Within LDA, rhombohedral Sn2Pb3Se2Te3 (R3m, No. 160) (remark: doubtful: it includes the strain energy of another functional's geometry) is found to have a formation energy from the elements of -0.40 eV/atom.
trigonal ZrSn2S2Se4 (P3m1, No. 156) was studied in PET-OMat-S+D3(BJ) (machine-learned potential), where its formation energy from the elements equals -0.77 eV/atom.
Measurements on GeSe (Pnma) find a formation enthalpy of -50.3 kJ/mol, or -0.26066 eV/atom (298.15 K). Within LDA, tetragonal GeSe (I4/m, No. 87) is found to have a formation energy from the elements of -0.10 eV/atom.
Within HSE06, monoclinic aluminum bismuth sulfide AlBiS2 (P2/c, No. 13) (remark: doubtful: it includes the strain energy of another functional's geometry) is found to have a formation energy from the elements of -0.82 eV/atom.
triclinic molybdenum tungsten oxide MoW3O12 (P1, No. 1) was studied in BEEF-vdW, where its formation energy from the elements equals -2.11 eV/atom.
Within HSE06, tetragonal TaNbPdNi intermetallic (P4mm, No. 99) (remark: doubtful: it includes the strain energy of another functional's geometry) is found to have a formation energy from the elements of -0.32 eV/atom.
tetragonal Ag2TeBr4I2 (I4/m, No. 87) was studied in PBEsol, where its formation energy from the elements equals -0.33 eV/atom.
Within r²SCAN+D3(BJ)-ATM, tetragonal MoPt3Zn2 intermetallic (P4/mmm, No. 123) is found to have a formation energy from the elements of -0.51 eV/atom.
Within PET-MAD-S 1.6 (machine-learned potential), rhombohedral indium gallium antimonide In4GaSb5 (R3m, No. 160) is found to have a formation energy from the elements of -0.23 eV/atom.
Within PET-OMat-S (machine-learned potential), rhombohedral sodium thallium barium bromide NaTlBa2Br6 (R3, No. 146) is found to have a formation energy from the elements of -1.92 eV/atom.
rhombohedral InAl4P3Sb2 (R3m, No. 160) was studied in PBEsol, where its formation energy from the elements equals -0.27 eV/atom.
Within PET-OMat-S+D3(BJ) (machine-learned potential), Hf2Se3S (P-3m1) is found to have a formation energy from the elements of -1.43 eV/atom.
Within LDA, orthorhombic MgCd3Te2S2 (Fmm2, No. 42) (remark: doubtful: it includes the strain energy of another functional's geometry) is found to have a formation energy from the elements of -0.62 eV/atom.
Within LDA, monoclinic beryllium mercury zinc telluride Be2HgZnTe4 (Cm, No. 8) (remark: doubtful: it includes the strain energy of another functional's geometry) is found to have a formation energy from the elements of -0.25 eV/atom.
Within r²SCAN, monoclinic titanium tantalum nitride Ti2Ta4N3 (Cm, No. 8) is found to have a formation energy from the elements of -1.21 eV/atom.
Within MACE-MPA-0 (machine-learned potential), monoclinic CdHg2In3Sb3Te3 (Cm, No. 8) is found to have a formation energy from the elements of -0.20 eV/atom.